Task: estimate the binary-encounter-Bethe (BEB) theory on G0W0 levels//ωB97X-D3(BJ) result for gaseous AlCl(OH)2 (name: chlorodihydroxoaluminium) (remark: not checked against measurements).
Answer: electron-impact TICS at 200 eV 7.71 Å², electron-impact TICS at 500 eV 4.61 Å² and electron-impact TICS at 1000 eV 2.81 Å²

Task: estimate the binary-encounter-Bethe (BEB) theory on G0W0 levels//ωB97X-D3(BJ) result for gaseous GeMeF3 (name: trifluoro(methyl)germane) (remark: not checked against measurements).
Answer: electron-impact TICS at 200 eV 7.72 Å², electron-impact TICS at 500 eV 4.93 Å² and electron-impact TICS at 1000 eV 3.09 Å²

Task: estimate the binary-encounter-Bethe (BEB) theory on G0W0 levels//ωB97X-D3(BJ) result for gaseous MoMeF5 (name: pentafluoro(methyl)molybdenum) (remark: not checked against measurements).
Answer: electron-impact TICS at 200 eV 11.7 Å², electron-impact TICS at 500 eV 7.62 Å² and electron-impact TICS at 1000 eV 4.82 Å²

Task: estimate the binary-encounter-Bethe (BEB) theory on G0W0 levels//ωB97X-D3(BJ) result for gaseous CoF2(OH) (name: difluoro(hydroxo)cobalt) (remark: not checked against measurements).
Answer: electron-impact TICS at 200 eV 7.04 Å², electron-impact TICS at 500 eV 4.82 Å² and electron-impact TICS at 1000 eV 3.12 Å²

Task: estimate the binary-encounter-Bethe (BEB) theory on G0W0 levels//ωB97X-D3(BJ) result for gaseous C5F10O (name: perfluoro(3-methyl-2-butanone)) (remark: not checked against measurements).
Answer: electron-impact TICS at 200 eV 18.2 Å², electron-impact TICS at 500 eV 12.2 Å² and electron-impact TICS at 1000 eV 7.79 Å²

Task: estimate the binary-encounter-Bethe (BEB) theory on G0W0 levels//ωB97X-D3(BJ) result for gaseous CF3Cl (name: chlorotrifluoromethane) (remark: not checked against measurements).
Answer: electron-impact TICS at 200 eV 6.93 Å², electron-impact TICS at 500 eV 4.46 Å² and electron-impact TICS at 1000 eV 2.81 Å²

Task: estimate the binary-encounter-Bethe (BEB) theory on G0W0 levels//ωB97X-D3(BJ) result for gaseous BMeF2 (name: difluoro(methyl)borane) (remark: not checked against measurements).
Answer: electron-impact TICS at 200 eV 5.78 Å², electron-impact TICS at 500 eV 3.67 Å² and electron-impact TICS at 1000 eV 2.30 Å²

Q: What does binary-encounter-Bethe (BEB) theory on G0W0 levels//ωB97X-D3(BJ) give for gaseous GeHF2Cl (name: chlorodifluorogermane) (remark: not checked against measurements)?
A: The electron-impact TICS at 200 eV is 7.01 Å², the electron-impact TICS at 500 eV is 4.32 Å² and the electron-impact TICS at 1000 eV is 2.67 Å².

Task: estimate the binary-encounter-Bethe (BEB) theory on G0W0 levels//ωB97X-D3(BJ) result for gaseous C2F5CN (name: pentafluoropropionitrile) (remark: not checked against measurements).
Answer: electron-impact TICS at 200 eV 10.2 Å², electron-impact TICS at 500 eV 6.77 Å² and electron-impact TICS at 1000 eV 4.31 Å²